Computed values

tetragonal CoNi6Cu (space group P4/mmm) by EAM (force field) -> lowest optical-branch frequency at the BZ center (negative for an imaginary mode) 150.3 cm-1